Calculations on holes in Dy(OH)$_{2}$Cl in P2$_{1}$/m with HSE06 yield a Seebeck coefficient S at T = 600 K and doping concentration 1e+18 cm⁻³ of 704 μV/K, a Seebeck coefficient S at T = 600 K and doping concentration 1e+19 cm⁻³ of 506 μV/K, a Seebeck coefficient S at T = 600 K and doping concentration 1e+20 cm⁻³ of 312 μV/K and a Seebeck coefficient S at T = 600 K and doping concentration 1e+21 cm⁻³ of 146 μV/K.

With HSE06+SOC, we obtain for holes in Sr2CdAs2 in Cmc21 a Seebeck coefficient S at T = 600 K and doping concentration 1e+18 cm⁻³ of 540 μV/K, a Seebeck coefficient S at T = 600 K and doping concentration 1e+19 cm⁻³ of 346 μV/K, a Seebeck coefficient S at T = 600 K and doping concentration 1e+20 cm⁻³ of 178 μV/K and a Seebeck coefficient S at T = 600 K and doping concentration 1e+21 cm⁻³ of 70 μV/K.

With HSE06+SOC, we obtain for mobile electrons in ordered Hg$_{0.5}$Cd$_{0.5}$Se in Cm a Seebeck coefficient S at T = 600 K and doping concentration 1e+18 cm⁻³ of -234 μV/K and a Seebeck coefficient S at T = 600 K and doping concentration 1e+19 cm⁻³ of -92 μV/K.

Calculations on mobile electrons in Ga$_{2}$Se$_{2}$S in Cc with r2SCAN+SOC yield a Seebeck coefficient S at T = 600 K and doping concentration 1e+18 cm⁻³ of -398 μV/K, a Seebeck coefficient S at T = 600 K and doping concentration 1e+19 cm⁻³ of -209 μV/K and a Seebeck coefficient S at T = 600 K and doping concentration 1e+20 cm⁻³ of -74 μV/K.

Calculations on holes in Cu$_{2}$ZnSiTe$_{2}$S$_{2}$ in C2 with r2SCAN+SOC (remark: The undoped crystal's own electrons and holes change the coefficient by 10 μV/K or more up to 10¹⁸ per cm³ at 900 K, and the second set's often at heavier doping and lower temperature too. Those values hang on the gap, and on giving electrons and holes the same relaxation time. r2SCAN usually makes a gap too narrow. HSE06 gives these bands a gap of 1.66 eV) yield a Seebeck coefficient S at T = 600 K and doping concentration 1e+18 cm⁻³ of 668 μV/K, a Seebeck coefficient S at T = 600 K and doping concentration 1e+19 cm⁻³ of 471 μV/K, a Seebeck coefficient S at T = 600 K and doping concentration 1e+20 cm⁻³ of 288 μV/K and a Seebeck coefficient S at T = 600 K and doping concentration 1e+21 cm⁻³ of 139 μV/K.

With r2SCAN+SOC, we obtain for holes in LiSr$_{2}$Ge$_{3}$ in Fmmm (remark: The undoped crystal's own electrons and holes change the coefficient by 10 μV/K or more up to 10²⁰ per cm³ at 300 K, up to 10²¹ at 600 K and up to 10²¹ at 900 K, and the second set's often at heavier doping and lower temperature too. Those values, of which some even have their sign reversed, hang on the overlap, and on giving electrons and holes the same relaxation time. r2SCAN can close a real gap. HSE06 gives these bands no gap) a Seebeck coefficient S at T = 600 K and doping concentration 1e+18 cm⁻³ of -19 μV/K, a Seebeck coefficient S at T = 600 K and doping concentration 1e+19 cm⁻³ of -19 μV/K, a Seebeck coefficient S at T = 600 K and doping concentration 1e+20 cm⁻³ of -16 μV/K and a Seebeck coefficient S at T = 600 K and doping concentration 1e+21 cm⁻³ of 13 μV/K.

Calculations on holes in spinel CdSc$_{2}$S$_{4}$ with HSE06+SOC yield a Seebeck coefficient S at T = 600 K and doping concentration 1e+18 cm⁻³ of 664 μV/K, a Seebeck coefficient S at T = 600 K and doping concentration 1e+19 cm⁻³ of 467 μV/K, a Seebeck coefficient S at T = 600 K and doping concentration 1e+20 cm⁻³ of 275 μV/K and a Seebeck coefficient S at T = 600 K and doping concentration 1e+21 cm⁻³ of 113 μV/K.

Calculations on holes in BaSc$_{2}$F$_{8}$ in C2/m with HSE06+SOC (remark: The holes are so heavy that they may hop rather than move in bands, which the calculation assumes) yield a Seebeck coefficient S at T = 600 K and doping concentration 1e+18 cm⁻³ of 836 μV/K, a Seebeck coefficient S at T = 600 K and doping concentration 1e+19 cm⁻³ of 638 μV/K, a Seebeck coefficient S at T = 600 K and doping concentration 1e+20 cm⁻³ of 439 μV/K and a Seebeck coefficient S at T = 600 K and doping concentration 1e+21 cm⁻³ of 236 μV/K.

With r2SCAN+SOC, we obtain for holes in TbCoSi$_{3}$ in I4mm (remark: The undoped crystal's own electrons and holes change the coefficient by 10 μV/K or more up to 10²¹ per cm³ at 300 K, up to 10²¹ at 600 K and up to 10²¹ at 900 K, and the second set's often at heavier doping and lower temperature too. Those values, of which some even have their sign reversed, hang on the overlap, and on giving electrons and holes the same relaxation time) a Seebeck coefficient S at T = 600 K and doping concentration 1e+18 cm⁻³ of 0 μV/K, a Seebeck coefficient S at T = 600 K and doping concentration 1e+19 cm⁻³ of 0 μV/K, a Seebeck coefficient S at T = 600 K and doping concentration 1e+20 cm⁻³ of 0 μV/K and a Seebeck coefficient S at T = 600 K and doping concentration 1e+21 cm⁻³ of 2 μV/K.

Calculations on holes in AgVTeO$_{6}$ in P-31c with r2SCAN+SOC (remark: The undoped crystal's own electrons and holes change the coefficient by 10 μV/K or more up to 10¹⁹ per cm³ at 300 K, up to 10²⁰ at 600 K and up to 10²¹ at 900 K, and the second set's often at heavier doping and lower temperature too. Those values, of which some even have their sign reversed, hang on the gap, and on giving electrons and holes the same relaxation time. r2SCAN usually makes a gap too narrow. HSE06 gives these bands a gap of 1.08 eV) yield a Seebeck coefficient S at T = 600 K and doping concentration 1e+18 cm⁻³ of -59 μV/K, a Seebeck coefficient S at T = 600 K and doping concentration 1e+19 cm⁻³ of -43 μV/K, a Seebeck coefficient S at T = 600 K and doping concentration 1e+20 cm⁻³ of 109 μV/K and a Seebeck coefficient S at T = 600 K and doping concentration 1e+21 cm⁻³ of 152 μV/K.

Calculations on holes in Nb2O3 in C2/c with r2SCAN+SOC (remark: The undoped crystal's own electrons and holes change the coefficient by 10 μV/K or more up to 10²¹ per cm³ at 300 K, up to 10²¹ at 600 K and up to 10²¹ at 900 K, and the second set's often at heavier doping and lower temperature too. Those values, of which some even have their sign reversed, hang on the overlap, and on giving electrons and holes the same relaxation time. r2SCAN can close a real gap. HSE06 gives these bands no gap) yield a Seebeck coefficient S at T = 600 K and doping concentration 1e+18 cm⁻³ of 0 μV/K, a Seebeck coefficient S at T = 600 K and doping concentration 1e+19 cm⁻³ of 0 μV/K, a Seebeck coefficient S at T = 600 K and doping concentration 1e+20 cm⁻³ of 1 μV/K and a Seebeck coefficient S at T = 600 K and doping concentration 1e+21 cm⁻³ of 2 μV/K.

With r2SCAN+SOC, we obtain for mobile electrons in stannite-type copper magnesium tin selenide (remark: The undoped crystal's own electrons and holes change the coefficient by 10 μV/K or more up to 10¹⁸ per cm³ at 600 K and up to 10¹⁹ at 900 K, and the second set's often at heavier doping and lower temperature too. Those values hang on the gap, and on giving electrons and holes the same relaxation time. r2SCAN usually makes a gap too narrow. HSE06 gives these bands a gap of 0.91 eV) a Seebeck coefficient S at T = 600 K and doping concentration 1e+18 cm⁻³ of -140 μV/K, a Seebeck coefficient S at T = 600 K and doping concentration 1e+19 cm⁻³ of -123 μV/K and a Seebeck coefficient S at T = 600 K and doping concentration 1e+20 cm⁻³ of -79 μV/K.

With HSE06+SOC, we obtain for holes in Sr$_{3}$Te$_{4}$O$_{11}$ in P-1 a Seebeck coefficient S at T = 600 K and doping concentration 1e+18 cm⁻³ of 756 μV/K, a Seebeck coefficient S at T = 600 K and doping concentration 1e+19 cm⁻³ of 557 μV/K, a Seebeck coefficient S at T = 600 K and doping concentration 1e+20 cm⁻³ of 359 μV/K and a Seebeck coefficient S at T = 600 K and doping concentration 1e+21 cm⁻³ of 157 μV/K.

Calculations on holes in beta-berlinite (aluminum phosphate) with HSE06+SOC yield a Seebeck coefficient S at T = 600 K and doping concentration 1e+18 cm⁻³ of 849 μV/K, a Seebeck coefficient S at T = 600 K and doping concentration 1e+19 cm⁻³ of 651 μV/K, a Seebeck coefficient S at T = 600 K and doping concentration 1e+20 cm⁻³ of 452 μV/K and a Seebeck coefficient S at T = 600 K and doping concentration 1e+21 cm⁻³ of 254 μV/K.

With r2SCAN+SOC, we obtain for mobile electrons in antiperovskite Y$_{3}$AlC (remark: The undoped crystal's own electrons and holes change the coefficient by 10 μV/K or more up to 10²⁰ per cm³ at 300 K, up to 10²⁰ at 600 K and up to 10²¹ at 900 K, and the second set's often at heavier doping and lower temperature too. Those values hang on the overlap, and on giving electrons and holes the same relaxation time. r2SCAN can close a real gap. HSE06 gives these bands no gap) a Seebeck coefficient S at T = 600 K and doping concentration 1e+18 cm⁻³ of -27 μV/K, a Seebeck coefficient S at T = 600 K and doping concentration 1e+19 cm⁻³ of -29 μV/K, a Seebeck coefficient S at T = 600 K and doping concentration 1e+20 cm⁻³ of -46 μV/K and a Seebeck coefficient S at T = 600 K and doping concentration 1e+21 cm⁻³ of -66 μV/K.

With r2SCAN+SOC, we obtain for mobile electrons in SrY$_{2}$GeN$_{4}$ in Cmcm a Seebeck coefficient S at T = 600 K and doping concentration 1e+18 cm⁻³ of -506 μV/K, a Seebeck coefficient S at T = 600 K and doping concentration 1e+19 cm⁻³ of -311 μV/K, a Seebeck coefficient S at T = 600 K and doping concentration 1e+20 cm⁻³ of -138 μV/K and a Seebeck coefficient S at T = 600 K and doping concentration 1e+21 cm⁻³ of -51 μV/K.

Calculations on mobile electrons in bismuth trifluoride in Pnma with HSE06+SOC yield a Seebeck coefficient S at T = 600 K and doping concentration 1e+18 cm⁻³ of -767 μV/K, a Seebeck coefficient S at T = 600 K and doping concentration 1e+19 cm⁻³ of -569 μV/K, a Seebeck coefficient S at T = 600 K and doping concentration 1e+20 cm⁻³ of -371 μV/K and a Seebeck coefficient S at T = 600 K and doping concentration 1e+21 cm⁻³ of -179 μV/K.

Calculations on holes in rock-salt lead polonide with r2SCAN+SOC (remark: The undoped crystal's own electrons and holes change the coefficient by 10 μV/K or more up to 10¹⁹ per cm³ at 300 K, up to 10²⁰ at 600 K and up to 10²⁰ at 900 K, and the second set's often at heavier doping and lower temperature too. Those values hang on the overlap, and on giving electrons and holes the same relaxation time. r2SCAN can close a real gap. HSE06 gives these bands no gap) yield a Seebeck coefficient S at T = 600 K and doping concentration 1e+18 cm⁻³ of 52 μV/K, a Seebeck coefficient S at T = 600 K and doping concentration 1e+19 cm⁻³ of 63 μV/K, a Seebeck coefficient S at T = 600 K and doping concentration 1e+20 cm⁻³ of 121 μV/K and a Seebeck coefficient S at T = 600 K and doping concentration 1e+21 cm⁻³ of 65 μV/K.

With HSE06+SOC, we obtain for mobile electrons in Ba$_{2}$GeSe$_{4}$ in P2$_{1}$/m a Seebeck coefficient S at T = 600 K and doping concentration 1e+18 cm⁻³ of -563 μV/K, a Seebeck coefficient S at T = 600 K and doping concentration 1e+19 cm⁻³ of -367 μV/K, a Seebeck coefficient S at T = 600 K and doping concentration 1e+20 cm⁻³ of -190 μV/K and a Seebeck coefficient S at T = 600 K and doping concentration 1e+21 cm⁻³ of -48 μV/K.

Calculations on mobile electrons in gallium(III) sulfide in Cm with HSE06+SOC yield a Seebeck coefficient S at T = 600 K and doping concentration 1e+18 cm⁻³ of -512 μV/K, a Seebeck coefficient S at T = 600 K and doping concentration 1e+19 cm⁻³ of -322 μV/K, a Seebeck coefficient S at T = 600 K and doping concentration 1e+20 cm⁻³ of -175 μV/K and a Seebeck coefficient S at T = 600 K and doping concentration 1e+21 cm⁻³ of -68 μV/K.

With r2SCAN+SOC, we obtain for mobile electrons in calcium tungstate in I4$_{1}$/a a Seebeck coefficient S at T = 600 K and doping concentration 1e+18 cm⁻³ of -777 μV/K, a Seebeck coefficient S at T = 600 K and doping concentration 1e+19 cm⁻³ of -579 μV/K, a Seebeck coefficient S at T = 600 K and doping concentration 1e+20 cm⁻³ of -382 μV/K and a Seebeck coefficient S at T = 600 K and doping concentration 1e+21 cm⁻³ of -195 μV/K.

Calculations on holes in PrBi$_{2}$O$_{4}$Cl in P4/mmm with r2SCAN+SOC yield a Seebeck coefficient S at T = 600 K and doping concentration 1e+18 cm⁻³ of 715 μV/K, a Seebeck coefficient S at T = 600 K and doping concentration 1e+19 cm⁻³ of 517 μV/K, a Seebeck coefficient S at T = 600 K and doping concentration 1e+20 cm⁻³ of 322 μV/K and a Seebeck coefficient S at T = 600 K and doping concentration 1e+21 cm⁻³ of 155 μV/K.

With HSE06+SOC, we obtain for mobile electrons in ZrRh$_{3}$B in Pm-3m a Seebeck coefficient S at T = 600 K and doping concentration 1e+18 cm⁻³ of -12 μV/K, a Seebeck coefficient S at T = 600 K and doping concentration 1e+19 cm⁻³ of -14 μV/K, a Seebeck coefficient S at T = 600 K and doping concentration 1e+20 cm⁻³ of -29 μV/K and a Seebeck coefficient S at T = 600 K and doping concentration 1e+21 cm⁻³ of -35 μV/K.

With HSE06+SOC, we obtain for mobile electrons in BaSrTiSe$_{4}$ in P2$_{1}$/m a Seebeck coefficient S at T = 600 K and doping concentration 1e+18 cm⁻³ of -628 μV/K, a Seebeck coefficient S at T = 600 K and doping concentration 1e+19 cm⁻³ of -431 μV/K, a Seebeck coefficient S at T = 600 K and doping concentration 1e+20 cm⁻³ of -240 μV/K and a Seebeck coefficient S at T = 600 K and doping concentration 1e+21 cm⁻³ of -81 μV/K.